Sc3InAlN5 (R3m), +2.4% biaxial strain in the (0001) plane
functional: PET-OMat-S (machine-learned potential)
cell volume per atom: 11.6 Å³ per atom

MgPbSe2 (R-3m)
functional: PET-OMAD-S (machine-learned potential)
cell volume per atom: 24.3 Å³ per atom